{"compound": "Ba₂SiTe₂S₂", "space_group": "P2₁/m", "method": "r2SCAN+rVV10", "ρ_calc [g/cm³]": 4.71, "formation energy with respect to competing phases [meV atom⁻¹]": 100, "cohesive energy of the solid [eV per atom]": 4.45}
{"compound": "rubidium tantalum oxide (Rb₃TaO₄)", "space_group": "I4̄2m", "method": "DFT-r2SCAN", "electronic contribution to the dielectric constant from r2SCAN": 2.56}
{"compound": "CuC₂N₃ (110)", "space_group": "Cmcm", "method": "the study of adsorption in HSE06+D4 (starting from r2SCAN+rVV10's structures)", "adsorption energy ΔE_H calculated with HSE06+D4 [eV]": 0.64}
{"compound": "intermetallic LaRhBi₂ (100)", "space_group": "P4/nmm", "method": "r2SCAN+rVV10", "surface energy [J/m2]": 0.87}